When MoCl₄(ads) on Cl-precovered Mo(321) with an Cl areal density of 7.2 × 10^14 cm⁻² (supercell area of 1.11 nm²) is calculated with rev-vdW-DF2 (remark: the layer rearranges into a higher form than its reference, and a lower one may exist; an adsorbed state may be short-lived; it may split as it lands), the nearest-neighbour distance from adsorbate Mo to surface Mo is 2.48 Å, the d(Cl_ads–Mo_surf), shortest is 2.50 Å and the maximum Mo-Cl bond length within the adsorbate is 2.70 Å.